Ge$_2$Si$_3$Sn (Pm, #6) was studied in DFT (r2SCAN), where its lattice constant a equals 6.985 Å, its lattice constant b equals 4.032 Å and its lattice constant c equals 9.902 Å.